{"compound": "amorphous InGaZnO4", "system": "O atom (bonded to 2 In, 1 Ga and 1 Zn; 3.74 Å from the defect) at interstitial H (charge +1; as a hydroxyl; nearest metals Zn at 2.2 Å, Ga at 2.4 Å, In at 2.7 Å, Ga at 2.8 Å and In at 2.9 Å)", "method": "HSE06 on r2SCAN geometries", "remark": "such values missed their lab check; a learned potential made the glass", "C_Q(¹⁷O) [MHz]": 2.90}